DFT results

Compound & Space group & System & Theory & E$_{surf}$ [J/m^2] \\
\hline
gamma-lithium phosphate & - & (011)-oriented surface & DFT-r2SCAN & 0.8 \\
CsTaSeS$_{2}$ & Cmc2$_{1}$ & (010)-oriented surface & r2SCAN+rVV10 & 0.2 \\
BaSbTe$_{3}$ & P2$_{1}$2$_{1}$2$_{1}$ & (001)-oriented surface & DFT-r2SCAN & 0.3 \\
Nb$_{3}$O & R$\bar{3}$c & (11$\bar{2}$3)-oriented surface & DFT-r2SCAN & 1.8 \\
CuZnGaS$_{3}$ & P2$_{1}$ & (100)-oriented surface & DFT-r2SCAN & 0.4 \\
LiSi$_{2}$N$_{3}$ & Imm2 & (132)-oriented surface & DFT-r2SCAN & 2.5 \\
CaNbO3 & Pnma & (021) surface & DFT-r2SCAN & 1.4 \\
Ti$_{3}$Nb$_{2}$Fe$_{3}$Ru$_{2}$Sb$_{5}$ & Imm2 & (150)-oriented surface & DFT-PBEsol & 1.8 \\